## BAs(110) (F-43m) with a ScAlN2(110) (Pmc2_1) [wurtzite (10-10)] overlayer
r²SCAN+rVV10 with HSE06 band edges results
valence-band offset (ScAlN2 minus BAs): -2.68 eV
conduction-band offset (ScAlN2 minus BAs): -0.223 eV

## BaTiO3(11-20) (R3m) with a LiBr(100) (Fm-3m) overlayer
r²SCAN+rVV10 with HSE06 band edges results
valence-band offset (LiBr minus BaTiO3): 1.06 eV
conduction-band offset (LiBr minus BaTiO3): 3.53 eV

## Nd2O2S(0001) (P-3m1)/WS2(0001) (P6_3/mmc) interface
r²SCAN+rVV10 results
work per unit area to separate the interface into two free surfaces: 0.411 J/m2
shortest nearest-neighbor distance across the interface: 2.91 angstrom
interface dipole Δ: -0.0210 eV

## GeO2(100) (P4_2/mnm)/Si3N4(11-20) (P6_3/m) interface
r²SCAN+rVV10 results
work per unit area to separate the interface into two free surfaces: 1.91 J/m2
shortest nearest-neighbor distance across the interface: 1.61 angstrom
interface dipole Δ: -0.585 eV

## Rb2K2Ge8Si in I4mm
r²SCANh results
calculated band gap: 1.77 eV

## PtSe2(0001) (P-3m1)/AlN(10-10) (P6_3mc) interface
r²SCAN+rVV10 results
shortest nearest-neighbor distance across the interface: 2.58 angstrom
interface dipole Δ: 0.00290 eV

## Ge2O7Tl2 in P4_12_12
r2SCAN meta-GGA results
atomic volume: 13.0 Å^3/atom

## Ir(001)/CaF2(111) (fluorite type)
r²SCAN+rVV10 with HSE06 band edges results
electron Schottky barrier: 4.76 eV

## film of Pt3Al on amorphous HfO2
r2SCAN meta-GGA results
remark: a learned potential made the glass
work function of the separated electrode: 4.90 eV
work per unit area to separate the interface without relaxation: 2.02 J/m2

## Si0.09375Ge0.90625/Si0.9375Sn0.0625 on Si(001)
HSE06+SOC results
conduction-band offset (Si0.9375Sn0.0625 minus Si0.09375Ge0.90625): -0.368 eV
valence-band offset (Si0.09375Ge0.90625 minus Si0.9375Sn0.0625): 0.701 eV
calculated bandgap of Si0.09375Ge0.90625: 0.513 eV
calculated bandgap of Si0.9375Sn0.0625: 0.846 eV

## BaSiO3(001) (P2_12_12_1)/KHoS2(10-14) (R-3m) interface
r²SCAN+rVV10 results
work per unit area to separate the interface into two free surfaces: 0.611 J/m2
shortest nearest-neighbor distance across the interface: 2.18 angstrom
interface dipole Δ: -0.981 eV

## Zr3Ru in P4/mmm, (103) surface
r2SCAN meta-GGA results
vacuum work function: 3.80 eV